First-principles data

uncovered W(100) substrate, one impact of a neutral 8 eV He atom, incident along the normal, on a line that passes 1.27 Å from W at the top and 1.01 Å from W 1.5 Å below the top, slab at 0 K, at the moment of the greatest force on the projectile; RPBE on r2SCAN geometries (remark: not checked against measurements; one trajectory, not a mean); potential energy relative to the slab at rest and the projectile at infinity 4.73 eV
C(0001) (graphite), one impact of a neutral 14 eV Ar atom, polar angle of incidence 60°, impact parameters of 1.42 Å and 1.17 Å with respect to two first-layer C atoms, surface temperature 0 K, evaluated when the force on the projectile peaks; r2SCAN+rVV10 on r2SCAN geometries (remark: not checked against measurements; one trajectory, not a mean); potential energy relative to the slab at rest and the projectile at infinity 2.86 eV
bare Pt(111), one impact of a neutral 6.8 eV Xe atom, incident at 45° from the normal, on a line that passes 1.69 Å from Pt at the top and 0.41 Å from Pt at the top, slab at 0 K, at the moment of the greatest force on the projectile; RPBE on r2SCAN geometries (remark: not checked against measurements; one trajectory, not a mean); potential energy relative to the slab at rest and the projectile at infinity 2.85 eV
clean (100) surface of silicon with buckled dimers in a p(2×2) arrangement, one impact of a neutral 75 eV Ar atom, incident perpendicular to a 0 K slab, targeted 0.1 Å from the uppermost Si atom, undeflected path passing 0.10 Å from a top Si atom and 1.82 Å from one 1.4 Å below the top, at the instant of peak force on the projectile; RPBE on r2SCAN geometries (remark: not checked against measurements; one trajectory, not a mean); potential energy relative to the slab at rest and the projectile at infinity 30.29 eV
uncovered Ru(0001) substrate, one impact of a neutral 5 eV F atom, incident perpendicular to a 0 K slab, targeted 0.1 Å from the uppermost Ru atom, undeflected path passing 0.10 Å from a top Ru atom and 1.48 Å from one 2.0 Å below the top, at the instant of peak force on the projectile; r2SCAN+rVV10 on r2SCAN geometries (remark: not checked against measurements; one trajectory, not a mean); potential energy relative to the slab at rest and the projectile at infinity 3.64 eV
uncovered Cu(111) substrate, one impact of a neutral 5 eV H atom, incident perpendicular to a 0 K slab, targeted 0.1 Å from the uppermost Cu atom, undeflected path passing 0.10 Å from a top Cu atom and 1.36 Å from one 2.1 Å below the top, at the instant of peak force on the projectile; RPBE on r2SCAN geometries (remark: not checked against measurements; one trajectory, not a mean; leaves out the loss to the electrons, which may be larger); potential energy relative to the slab at rest and the projectile at infinity 5.12 eV
fluorinated monoclinic HfO2(-111) surface with 18.3 F atoms per nm², one impact of a neutral 25 eV Ar atom, incident along the normal, aimed at a point 0.1 Å from the middle of the widest gap between the top atoms, on a line that passes 1.73 Å from F 1.0 Å above the top and 1.85 Å from F 0.3 Å above the top, slab at 0 K, at the moment of the greatest force on the projectile; r2SCAN+rVV10 on r2SCAN geometries (remark: not checked against measurements; one trajectory, not a mean); potential energy relative to the slab at rest and the projectile at infinity 17.68 eV
rearranged form of amorphous SiO2 with F, one impact of a neutral 15 eV Ar atom, incident along the normal, aimed at a point 0.1 Å from the middle of the widest gap between the top atoms, on a line that passes 1.84 Å from F 0.5 Å below the top and 1.56 Å from O 1.2 Å below the top, slab at 0 K, at the moment of the greatest force on the projectile; HSE06 on r2SCAN geometries (remark: not checked against measurements; one trajectory, not a mean; a learned potential made the glass); potential energy relative to the slab at rest and the projectile at infinity 7.87 eV
Si0.5Ge0.5(100)-(2×1):Cl surface with one Cl bonded to each dimer atom, one impact of a neutral 25 eV Ar atom, incident along the normal, on a line that passes 0.53 Å from Cl 2.0 Å above the top and 1.22 Å from Ge at the top, slab at 0 K, at the moment of the greatest force on the projectile; PBEsol on r2SCAN geometries (remark: not checked against measurements; one trajectory, not a mean); potential energy relative to the slab at rest and the projectile at infinity 11.86 eV